First-principles data

Compound	Symmetry	Case	Theory	Remark	Result
(101̄0) Ni₅Mo surface	P6̄2m, No. 189	7.5 Å thick film	r2SCAN+rVV10	-	work function 4.89 eV
ordered V₆Mo₀.₅W₀.₅Mn	I4/mmm, No. 139	-	PET-OMat-S (machine-learned potential)	-	shear modulus (Hill average) 32.28 GPa; Young's modulus (Hill average) 91.85 GPa; highest zone-centre vibration of the computed cell 301.4 cm⁻¹; energy of mixing from V6MoMn and V6WMn in the P4/mmm structure -0.187 meV/atom; Poisson's ratio (Hill average) 0.423; longitudinal speed of sound in a polycrystal 5.557 km/s
Nb₂TiZnO₈	P2, No. 3	In on the Zn site, substitution level 1/4	r2SCAN meta-GGA	-	substitution energy 0.48 eV
Zr₄Hf₂Si₃	Amm2, No. 38	-	DFT-LDA	-	formation energy -0.78 eV per atom
(110) In₂Ge surface	Fm3̄m, No. 225	4.8 Å thick film	r2SCAN meta-GGA	-	distance between the film's outermost nuclei 2.707 Å
Cr3Al4	I4/mmm	neutral Al vacancy (next to 8 Al and 6 Cr), 35-atom cell, Cr-rich	r2SCAN meta-GGA	doubtful: the cells may be in different spin or electronic states, so their differences needn't come from the stated change	formation energy 0.56 eV
ordered In₀.₂₅Al₀.₇₅P₀.₇₅As₀.₂₅	C2, No. 5	neutral In vacancy, 48 atoms per supercell	r2SCAN meta-GGA	-	mean outward shift of the defect site's first shell of neighbours -0.331 Å; largest shift of a host atom 0.616 Å
(010) ordered Mg₀.₅Cd₀.₂₅Zn₀.₂₅O surface	Cm, No. 8	8.3 Å thick film	r2SCAN+rVV10	-	calculated smallest direct gap 2.035 eV
MnCaSrO₄	I4mm, No. 107	neutral Ca-on-Mn antisite defect, 28 atoms per supercell	optB88-vdW	-	net spin moment of the cell 1 μB; largest spin moment on one atom 2.373 μB
Ir₇CdV₈	I4mm, No. 107	pair in the middle configuration	r2SCAN meta-GGA	-	shortest distance between the two Cd atoms 3.463 Å
Co₆MnP₄	P6̄m2, No. 187	Ni on the Co site (11-fold site), 5.56% Ni substitution	GGA-PBEsol	-	lattice constant a 6.454 Å; lattice constant c 3.285 Å; mean distance from the doped site to its 11 nearest neighbours 2.443 Å; change in volume per atom 0.216 %
Hf2Ti3Al2C3	R-3m	-	r2SCAN meta-GGA	-	density of states within about 0.4 eV of the Fermi level 0.307 states/eV per atom
Ca4Cu3NiSi8	C2/m	-	GGA-PBEsol	-	longitudinal speed of sound in a polycrystal 5.925 km/s; transverse speed of sound in a polycrystal 3.239 km/s; elastic Debye temperature 413.4 K
AuO	C2/c	(001) surface, 10.2 Å film	r2SCAN+rVV10	-	density of states within about 0.2 eV of the Fermi level 0.700 states/eV per atom
Co₇Cr	P6̄m2, No. 187	neutral Co vacancy (site 3 of 3), 24 atoms per supercell	GGA-PBEsol	doubtful	mean outward shift of the defect site's first shell of neighbours -0.022 Å; largest shift of a host atom 0.057 Å
Mg2BiAsO6	Cmcm	P substituting for O (3-fold site), 8.33% P	BEEF-vdW	doubtful: the k-mesh, or the interpolation on it, may be too coarse	net spin moment of the cell 0.500 μB; largest spin moment on one atom 0.177 μB